DFT results

We ran r²SCAN on GaPdTa (space group #107) and found that its hyperbolic spectral bandwidth Δ(ħω) is 0.00 eV and its average interband contribution to Im(ε) in the 800–2500 nm range is 27. When Rb₂N₃Br (space group #127) is calculated with r2SCAN+rVV10, the size of the Br NMR quadrupolar coupling C_Q is 2.09 MHz and the frequency of the uppermost Br NQR line is 1.19 MHz. When YAg3 (space group I4/mmm) is calculated with r²SCAN, the main component V_zz of the EFG tensor at Y is 3.53 ×10²¹ V/m² and the η of the EFG at Y is 0.00. We ran r²SCAN on Sc5RhPt2 (space group Pbam) and found that its main component V_zz of the EFG tensor at Rh is -18.6 ×10²¹ V/m² and its η of the EFG at Rh is 0.52. We ran r²SCAN on Mo₂Sc₂Ge₂C (space group #12) and found that its main component V_zz of the EFG tensor at Sc is 1.78 ×10²¹ V/m², its η of the EFG at Sc is 0.53, its size of the Sc NMR quadrupolar coupling C_Q is 9.46 MHz, its frequency of the uppermost Sc NQR line is 1.97 MHz, its main component V_zz of the EFG tensor at Mo is -12.4 ×10²¹ V/m² and its η of the EFG at Mo is 0.14. We ran r²SCAN on InMg₅Y₆ (space group #65) and found that its formation energy per atom is -0.22 eV atom⁻¹. When CoNbP (space group #11) is calculated with r²SCAN, the Co–P nearest-neighbor distance is 2.24 angstrom and the Nb–P nearest-neighbor distance is 2.41 angstrom. When SnPd₂LaAs (space group #129) is calculated with r²SCAN, the Bader partial charge averaged over La sites is 1.63 e, the Bader partial charge averaged over Pd sites is -0.68 e, the Bader partial charge averaged over Sn sites is 0.11 e and the Bader partial charge averaged over As sites is -0.40 e. When Al₃PtCa₂ (space group #166) is calculated with r²SCAN, the number of electrons in occupied 5d states per Pt atom is 9.2, the centroid of the occupied Pt 5d PDOS (E_F = 0) is -3.54 eV, the number of electrons in occupied 3p states per Al atom is 2.7 and the centroid of the occupied Al 3p PDOS (E_F = 0) is -2.84 eV. We ran r2SCAN+rVV10 on Gd₂SiBr₂ (space group #164) and found that its Gd–Si nearest-neighbor distance is 2.89 angstrom and its Gd–Br nearest-neighbor distance is 2.97 angstrom. When RbK2PdF5 (space group P4/mbm) is calculated with r²SCAN, the conduction-band effective mass is 34.00 m₀. We ran r2SCAN shifted to the HSE06 gap + SOC on BiK₄H (space group #63) and found that its theoretical excess of the optical onset over the energy gap is 0.04 eV, its optical absorption edge at 10 μm⁻¹ (direct transitions only) is 1.45 eV, its 589 nm absorption coefficient due to k-conserving transitions is 28 per μm and its ideal solar conversion efficiency of a 0.5 micron thick PV cell without phonon-assisted absorption is 32.1 %.